| formula | space group | system | theory | remark | result |
|---|---|---|---|---|---|
| YKO2 | P6_3/mmc, no. 194 | neutral potassium vacancy, 32-atom cell | DFT-r2SCAN | - | total magnetization of the cell 1 μB; maximum atom-resolved spin moment 0.086 μB |
| Rb2TeN2 | C2/c, no. 15 | carbon at the nitrogen position, 1 in 12 | DFT-r2SCAN | doubtful: the cell isn't fully relaxed | total magnetization of the cell 1 μB; maximum atom-resolved spin moment 0.162 μB |
| Ga5InPSb5 | P3m1, no. 156 | zinc at the gallium position (site 1 of 5), 1 in 20 | DFT-HSE06 | doubtful | total magnetization of the cell 0.000 μB; maximum atom-resolved spin moment 0.000 μB |
| LiNbO3-type zinc metatitanate | R3c, no. 161 | rhodium at the zinc position, 1 in 8 | vdW-DF2 | - | total magnetization of the cell 0.999 μB; maximum atom-resolved spin moment 0.444 μB |
| CuY3SiS7 | P6_3, no. 173 | arsenic at the sulfur position (site 2 of 3), 1 in 14 | DFT-PBEsol | doubtful | total magnetization of the cell 0.209 μB; maximum atom-resolved spin moment 0.044 μB |
| t-lanthanum vanadate | - | titanium at the vanadium position, 1 in 6 | DFT-PBEsol | - | total magnetization of the cell 1 μB; maximum atom-resolved spin moment 0.136 μB |
| barium iodide | P31m, no. 157 | selenium at the iodine position (4-fold site), 1 in 18 | TPSS | - | total magnetization of the cell 1 μB; maximum atom-resolved spin moment 0.398 μB |
| BiHgBaNa | F-43m, no. 216 | neutral sodium-on-mercury antisite defect, 32-atom cell | DFT-PBEsol | doubtful | total magnetization of the cell 0.924 μB; maximum atom-resolved spin moment 0.117 μB |
| ZnCdS2 | P-4m2, no. 115 | neutral cadmium vacancy, 32-atom cell | DFT-PBEsol | doubtful | total magnetization of the cell 0.354 μB; maximum atom-resolved spin moment 0.033 μB |
| InGd3O6 | Cmc2_1, no. 36 | mercury at the indium position, 1 in 4 | DFT-r2SCAN | - | total magnetization of the cell 83 μB; maximum atom-resolved spin moment 6.921 μB |
| RbKBrI | P4/mmm | Se substituting for I, 1 in 8 | DFT-r2SCAN | - | total magnetization of the cell 0.996 μB; maximum atom-resolved spin moment 0.510 μB |
| Cr2MnSrO8 | P-3, no. 147 | vanadium at the chromium position, 1 in 6 | AM05 | not the ground state | total magnetization of the cell 14 μB; maximum atom-resolved spin moment 3.842 μB |
| barium nitride hydride | R3m, no. 160 | oxygen at the nitrogen position, 1 in 7 | DFT-r2SCAN | doubtful | total magnetization of the cell 0.001 μB; maximum atom-resolved spin moment 0.000 μB |
| GaIn2PAs2 | Pm, no. 6 | tin at the arsenic position (site 4 of 4), 1 in 8 | vdW-DF2 | doubtful: the moment doesn't fit the electron count, so bands are partly filled on this k-mesh | total magnetization of the cell 0.554 μB; maximum atom-resolved spin moment 0.114 μB |
| CdFr2Se2 | Ibam, no. 72 | gallium at the cadmium position, 1 in 6 | DFT-r2SCAN | doubtful: the moment doesn't fit the electron count, so bands are partly filled on this k-mesh | total magnetization of the cell 0.889 μB; maximum atom-resolved spin moment 0.202 μB |
| CrTi4CN4 | R-3m, no. 166 | neutral hydrogen interstitial, 40-atom cell | DFT-HSE06 | - | total magnetization of the cell 7.455 μB; maximum atom-resolved spin moment 2.477 μB |
| Ba4NaB3N6 | Im-3m, no. 229 | carbon at the nitrogen position, 1 in 12 | optB86b-vdW | - | total magnetization of the cell 1 μB; maximum atom-resolved spin moment 0.272 μB |
| AlSrSiN3 | P2_1, no. 4 | neutral silicon-on-aluminum antisite defect, 48-atom cell | DFT-r2SCAN | doubtful | total magnetization of the cell 0.000 μB; maximum atom-resolved spin moment 0.000 μB |
| Ni3In | P63/mmc | Sn substituting for Ni, 1 in 18 | DFT-HSE06 | doubtful | total magnetization of the cell 8.268 μB |
| Mg3N2 | Ia-3 | Na substituting for Mg, 1 in 24 | DFT-r2SCAN | - | total magnetization of the cell 1 μB; maximum atom-resolved spin moment 0.365 μB |
| Al2RaTe4 | I422, no. 97 | yttrium at the radium position, 1 in 4 | DFT-PBEsol | doubtful | total magnetization of the cell 0.497 μB; maximum atom-resolved spin moment 0.121 μB |
| Mg3MoO6 | R3 | Au substituting for Mg (site 2 of 3), 16.7% Au | PBEsol+U | - | total magnetization of the cell 0.999 μB; maximum atom-resolved spin moment 0.374 μB |
| AlGa2InP4 | Amm2, no. 38 | neutral phosphorus-on-gallium antisite defect (site 1 of 2), 32-atom cell | DFT-r2SCAN | doubtful: the moment doesn't fit the electron count, so bands are partly filled on this k-mesh | total magnetization of the cell 0.663 μB; maximum atom-resolved spin moment 0.135 μB |
| V3TiO8 | Pm, no. 6 | neutral vanadium vacancy (site 1 of 3), 24-atom cell | DFT-r2SCAN | - | total magnetization of the cell 1 μB; maximum atom-resolved spin moment 0.383 μB |